Crystal & Space group & Case & Method & Remark & Work function φ [eV] & measured \\
\hline
Ni1 Si2 Ti1 (100) & Pmn2_1, no. 31 & d_slab = 3.8 Å & DFT (PBEsol) & - & 4.56 & - \\
WC-type NbN (11-20) & P-6m2, no. 187 & d_slab = 8.8 Å & DFT (r2SCAN) & - & 4.14 & NbN (phase not stated): work function = 3.92 eV \\
B4 Lu1 Ru1 (010) & Pbam, no. 55 & d_slab = 5.7 Å & DFT (r2SCAN) & - & 4.40 & - \\
Ni1 W1 (110) & P4/mmm, no. 123 & d_slab = 5.6 Å & DFT (PBEsol) & - & 4.46 & - \\
Cu1 Ir1 Ni1 Ru1 (110) & Pmm2, no. 25 & d_slab = 6.5 Å & DFT (LDA) & - & 5.37 & - \\
As1 Si1 Ta1 (100) & P4/nmm, no. 129 & d_slab = 3.5 Å & rVV10 & - & 4.87 & - \\
CsCl-type LiPb (110) & - & d_slab = 17.6 Å & DFT (r2SCAN) & - & 3.67 & - \\
Fe2 Si1 (001) & I4/mmm, no. 139 & d_slab = 8.8 Å & DFT (r2SCAN) & doubtful & 4.54 & - \\
hcp Cu (0001) & P6_3/mmc, no. 194 & d_slab = 10.3 Å & revPBE & - & 4.61 & Cu (Fm-3m): work function = 4.7 eV (approximate value, photoelectric) \\
Al1 Cu1 (11-20) & P-6m2, no. 187 & d_slab = 6.9 Å & DFT (LDA) & - & 4.34 & - \\
Ge1 Ir1 & - & (001) film, thickness ≈ 9 Å & rSCAN & - & 4.69 & - \\
Mo1 N2 Nb1 (11-20) & P6_3/mmc, no. 194 & d_slab = 7.2 Å & DFT (PBE) & - & 3.90 & - \\
MgLiSn & F-43m & (110) surface, 11.2 Å film & DFT (LDA) & - & 4.05 & - \\
Nb4CN2 & I4/mmm & (100) surface, 6.6 Å film & DFT (r2SCAN) & - & 3.38 & - \\
Ge1 Sb1 Zr1 (100) & P4/nmm, no. 129 & d_slab = 5.7 Å & DFT (PBEsol) & - & 4.18 & - \\
C3 Nb1 Ta1 Ti1 (110) & I4mm, no. 107 & d_slab = 6.6 Å & DFT (PBE) & - & 3.62 & - \\
FeSb2 & Pnnm & (010) surface, 16.1 Å film & DFT (PBEsol) & doubtful & 4.69 & - \\
C1 Ge1 Si4 (11-20) & P3m1, no. 156 & d_slab = 7.2 Å & DFT (r2SCAN) & - & 4.88 & - \\
β-tin-type InSb (100) & - & d_slab = 11.6 Å & DFT (LDA) & - & 4.53 & InSb (F-43m): work function = 4.77 eV (300 K, photoelectric emission) \\
PtNiAl2 & Pmn21 & (100) surface, 8.3 Å film & DFT (PBE) & - & 4.74 & - \\
Hf2Te3S3 & Pm & sheet, 2 layers & DFT (LDA) & doubtful & 5.11 & - \\
Cu1 O1 Te1 V1 (100) & P4/nmm, no. 129 & d_slab = 5.4 Å & DFT (PBEsol) & - & 3.98 & - \\
Fe1 S1 Te1 (010) & Pmn2_1, no. 31 & d_slab = 19.4 Å & DFT (PBE) & doubtful & 4.98 & - \\
Nb & - & (001) film, t ≈ 10 Å, outermost Nb atoms replaced with Ta & DFT (PBE) & - & 3.72 & - \\